DFT results

formula; case; theory; remark; ¹¹⁵In nuclear quadrupole coupling constant (C_Q) [MHz]
amorphous InGaZnO4; "In atom (bonded to 5 O; 2.99 Å from the defect) at interstitial H (charge +1; as a hydroxyl; nearest metals Ga at 2.3 Å, Zn at 2.6 Å, In at 2.8 Å, In at 2.9 Å and In at 3.0 Å)"; HSE06 on r²SCAN geometries; "such values missed their lab check, which had only other elements; a learned potential made the glass; includes a lasting rearrangement of the glass"; 248